BaMgTe2O7 (space group Ama2), As substituting for O (site 1 of 5), 1 in 28; hybrid DFT (HSE06); calculated widest gap near the Fermi level: 1.811 eV; calculated gap between filled and empty levels: 1.811 eV; net spin moment of the cell: 1 μB; largest spin moment on one atom: 0.492 μB
ZrAg$_{2}$ (space group I4/mmm), Ta on the Zr site (Ta$_\text{Zr}$), sublattice concentration 1/9; hybrid DFT (HSE06); substitution energy: 1.8 eV
(11$\bar{2}$0)-oriented SrZnSi surface (space group P6$_{3}$/mmc), 6.4-Å-thick slab; hybrid DFT (HSE06) (remark: doubtful); calculated smallest direct gap: 0.216 eV
Ta$_{3}$W$_{3}$C$_{2}$N$_{4}$ (space group P3m1), neutral Ta vacancy (V$_\text{Ta}$) (site 1 of 3), 48-atom supercell, referenced to the pure elements; PET-OMat-S (machine-learned potential); defect formation energy: 2.0 eV
(11$\bar{2}$0)-oriented K$_{2}$Na$_{2}$HgAs$_{2}$ surface (space group R$\bar{3}$m), 10.6-Å-thick slab; HISS; ionization potential: 3.5 eV
Nb2CuZn3 (space group P63/mmc); r2SCAN+rVV10; density of states within about 0.4 eV of the Fermi level: 0.802 states/eV per atom
(100)-oriented TaNb$_{6}$Mo$_{2}$ surface (space group C2/m), 14.6-Å-thick slab; HSEsol; work function: 3.8 eV
(010)-oriented La$_{2}$YScO$_{6}$ surface (space group P2$_{1}$/c), 5.9-Å-thick slab; TASK; ionization potential: 5.2 eV
Ca2Ir3Si (space group R-3m), neutral Ca vacancy, 24-atom cell, from the pure elements; r2SCAN+rVV10; defect formation energy: 3.2 eV
MgLa2Ge2 (space group P4/mbm), neutral Ge vacancy, 30-atom cell, from the pure elements; DFT (r2SCAN); defect formation energy: 2.5 eV
AgMnTiS$_{4}$ (space group Imma), Zr on the Ti site (Zr$_\text{Ti}$), sublattice concentration 1/4; PBEsol+DMFT; largest lasting moment of a d shell in the paramagnet: 3.440 μB; largest instantaneous moment of a d shell: 3.640 μB
(11$\bar{2}$0)-oriented VW$_{3}$CN$_{3}$ surface (space group P3m1), 7.1-Å-thick slab; DFT (PBEsol); work function: 4.7 eV
D03 Fe$_{3}$Ge, Ag on the Ge site (Ag$_\text{Ge}$), sublattice concentration 1/8; PBEsol+DMFT; largest lasting moment of a d shell in the paramagnet: 2.421 μB; largest instantaneous moment of a d shell: 2.662 μB
NaLiMn$_{3}$Te$_{4}$ (space group Cm); PET-OMat-S (machine-learned potential); energy of formation: -0.4 eV per atom
Cs$_{3}$NbO$_{8}$ (space group I$\bar{4}$2m), neutral O vacancy (V$_\text{O}$) (site 1 of 2), calculated in a cell of 24 atoms; hybrid DFT (HSE06); calculated widest gap near the Fermi level: 4.543 eV; calculated gap between filled and empty levels: 4.543 eV
Nb2O5 (space group P-1), Sn substituting for Nb, 1 in 8; DFT (LDA) (remark: doubtful: it includes the strain energy of another functional's geometry); substitution energy: 6.8 eV
LaAuSn (space group F$\bar{4}$3m); DFT (PBEsol); volume: 27 Å³ per atom
Ti4CoIr3 (space group Cmmm); PET-OMat-S (machine-learned potential); energy of mixing from TiIr and TiCo in the P4/mmm structure: 0.274 meV/atom
La4Ti3O12 (space group R-3), Ta substituting for Ti (site 2 of 2), 1 in 6; DFT (PBEsol); net spin moment of the cell: 1 μB; largest spin moment on one atom: 0.261 μB
Co$_{3}$Si (space group P6$_{3}$/mmc), Pb on the Co site (Pb$_\text{Co}$), sublattice concentration 1/18; DFT (PBEsol); density of states within about 0.4 eV of the Fermi level: 1.316 states/eV per atom
(001)-oriented GaTaO$_{4}$ surface (space group C2/m), 12.8-Å-thick slab; SOGGA; electron affinity: 3.2 eV
Co2Ni2GeSi3 (space group Fmm2), (110) surface, 8.8 Å film; DFT (LDA); density of states within about 0.2 eV of the Fermi level: 0.617 states/eV per atom; largest spin moment on one atom: 0.000 μB
Ta$_{2}$NbIn$_{2}$S$_{6}$ (space group C2), Te on the S site (Te$_\text{S}$), sublattice concentration 1/18; DFT (PBEsol); substitution energy: 1.5 eV
Li3SrNb4O12 (space group Im-3), neutral Li vacancy, 40-atom cell; hybrid DFT (HSE06); density of states within about 0.4 eV of the Fermi level: 0.105 states/eV per atom
ordered Sc$_{4}$SnSe$_{1.5}$S$_{1.5}$ (space group C2/m); HISS; volume: 20 Å³ per atom
Ti3SnO8 (space group Immm); revTPSS; hole mass (harmonic mean over directions): 1.972 m_e
cubic BaMoO$_{3}$, Br on the O site (Br$_\text{O}$), sublattice concentration 1/24; DFT (PBEsol) (remark: doubtful: the cell's symmetry or starting geometry may have kept it from a lower structure); substitution energy: 6.2 eV
MgCd2Sn2Se5 (space group Cm), neutral Se vacancy (next to 3 Cd and 3 Mg), 30-atom cell, from the pure elements; r2SCAN+SOC (remark: doubtful: it includes the strain energy of another functional's geometry); defect formation energy: 2.9 eV
(110)-oriented VNi surface (space group P4/nmm), 10.4-Å-thick slab; WC (remark: doubtful: it includes the strain energy of another functional's geometry); surface energy: 2.7 J/m²
(100)-oriented Cu$_{2}$BSe$_{3}$ surface (space group Cmc2$_{1}$), 5.5-Å-thick slab; DFT (PBEsol); surface energy: 0.4 J/m²
Ca$_{2}$PtAu (space group Fm$\bar{3}$m), Y on the Ca site (Y$_\text{Ca}$), sublattice concentration 1/16; hybrid DFT (HSE06) (remark: doubtful: it includes the strain energy of another functional's geometry); substitution energy: -0.6 eV
(110)-oriented RbCl$_{2}$F surface (space group P4/mmm), 11.2-Å-thick slab; r2SCAN+rVV10; surface energy: 0.2 J/m²